First-principles data

CdHg2STe2(100) surface (space group Imm2, no. 44), 4.5 Å thin film by rev-vdW-DF2 → ionisation energy 5.13 eV